DFT results

Crystal  Space group  Functional  Remark  Bulk over shear modulus  Longitudinal sound speed [km/s]  Transverse sound speed [km/s]  Mean sound speed [km/s]  Debye temperature [K]  Minimum lattice thermal conductivity [W/(m K)]  measured
Eu7Cl2F12  No. 174  DFT (r2SCAN)  -  2.29  4.13  2.17  2.43  287  0.74  -
Zr5In2C3  No. 166  DFT (r2SCAN)  metallic, and in good metals electrons carry most of the heat  1.41  6.24  3.76  4.16  479  1.1  -
low-cristobalite aluminum phosphate  No. 20  DFT (r2SCAN)  -  0.40  4.82  3.66  3.92  477  1.1  AlPO4 (α-quartz type, P3121): longitudinal speed of sound 5.29 km/s (298 K, Hill average from single-crystal constants, ultrasonic pulse), transverse speed of sound 3.55 km/s (298 K, Hill average from single-crystal constants, ultrasonic pulse), Debye temperature 492.5 K (298 K, from elastic constants, ultrasonic pulse)
TaFeNiIr  Pmmm  DFT (r2SCAN)  metallic, and in good metals electrons carry most of the heat  1.97  5.23  2.88  3.21  403  1.1  -
MnH2Se2O8  No. 14  r2SCAN+U  -  1.55  3.84  2.26  2.50  318  0.85  -
Ti2FeNiSb2  No. 160  DFT (r2SCAN)  -  1.83  5.85  3.29  3.66  424  1.0  -
InSnF3  Cmcm  r2SCAN+rVV10  -  1.88  2.55  1.42  1.59  178  0.43  -
ThCr2Si2-type TlCo2Se2  I4/mmm  DFT (r2SCAN)  -  2.01  3.14  1.72  1.92  207  0.48  -
La2Pd3AuZn4  No. 115  DFT (r2SCAN)  metallic, and in good metals electrons carry most of the heat  8.07  3.54  1.15  1.31  145  0.45  -
Pr2CoPtO6  P21/c  r2SCAN+U  -  3.21  5.44  2.55  2.87  368  1.1  -
VO(SO4)·6H2O  No. 2  r2SCAN+U+rVV10  -  2.20  4.71  2.51  2.80  406  1.3  -
Y2Pt4Al3Ge  P-4m2  DFT (r2SCAN)  metallic, and in good metals electrons carry most of the heat  3.03  4.51  2.16  2.43  275  0.71  -